Computed values

We ran G0W0@ωB97X-D3(BJ)//ωB97X-D3(BJ) on gaseous H2CS (name: thioformaldehyde) (remark: not checked against measurements) and found that its binding energy of occupied level 6 counted down from the HOMO, degenerate levels counted once is 25.2 eV.